Simulation summary

Compound & Space group & Functional & Volume-specific absorption cross-section σ_abs/V of a small sphere in H₂O (400–700 nm) [μm²/μm³] & Volume-specific absorption cross-section σ_abs/V of a small sphere in H₂O (700–1350 nm) [μm²/μm³] \\
\hline
AlRuHf & P-62m & r²SCAN & 11 & 5.8 \\
PdMgCa2 & P4/mmm & r²SCAN & 43 & 3.6 \\
NaIrIn5 & P4/mmm & r²SCAN & 13 & 3.9 \\
CuNi2Si4 & R-3m & r²SCAN & 14 & 6.6 \\
Pd3NaSi2 & Imm2 & r²SCAN & 21 & 5.8 \\
SnPdHo & P-62m & r²SCAN & 14 & 3.1 \\
Cu2IrLa8 & C2/m & r²SCAN & 18 & 3.8 \\
Sn2Ga2Au5 & C2/m & r²SCAN & 15 & 2.9 \\
VRh6Pd & P4/mmm & r²SCAN & 6.6 & 1.9 \\
AlPt5 & Cmmm & r²SCAN & 13 & 3.4 \\
Y2ScMg & Imm2 & r²SCAN & 22 & 6.7 \\
In3Zn2Mg2 & Cmmm & r²SCAN & 6.2 & 1.7 \\
Ga8Au3Sr3 & C2/m & r²SCAN & 16 & 3.7 \\
AuNb4C3 & P63/mmc & r²SCAN & 14 & 3.6 \\
Ti6C3O2N & C2/m & r²SCAN & 26 & 5.9 \\
PtRhW2 & Pmm2 & r²SCAN & 8.2 & 4.4 \\